Computed values

formula; space group; case; theory; remark; result
β-indium(II) selenide; -; freestanding sheet, 3 layers; r2SCAN+D3(BJ)-ATM; -; reciprocal of the direction-averaged inverse hole effective mass 3.083 m₀
ZrHfSc2Y2O10; #8; -; PBE; -; "reciprocal of the direction-averaged inverse hole effective mass 1.768 m₀; energy of mixing ΔE_mix (reference states: Y4HfZrO10 and Sc4HfZrO10, both in space group Amm2) 14.54 meV/atom"
Ga4TeSeS2; Pm; -; PBEsol; -; "reciprocal of the direction-averaged inverse hole effective mass 0.615 m₀; highest Γ-point phonon frequency of the simulation cell 370.5 cm-1"
Al6AsP2Sb3; #157; -; PBEsol; doubtful: the gap is so narrow that the bands may be inverted; reciprocal of the direction-averaged inverse hole effective mass 0.255 m₀